First-principles data

| formula | symmetry | system | theory | remark | result |
|---|---|---|---|---|---|
| Mg₂HgZnS₄ | I4̄2m | - | HSE06 hybrid DFT | - | calculated smallest valence-to-conduction band gap at the same k-point 2.816 eV; harmonic mean of the directional hole effective masses 0.498 mₑ |
| ZrTl6 | Fm-3m | on the lattice of ZrIn6 | OFR2 | doubtful | mean density of states in a window of roughly ±0.2 eV centred on EF 0.434 states/eV per atom |
| La₃RuPb | Pm3̄m | fixed La₃RuSn cell | SCAN | - | calculated band gap 0.00 eV |
| Y₄ZrN₅ | I4/m | - | HSE06 hybrid DFT | - | ΔHf -1.85 eV per atom |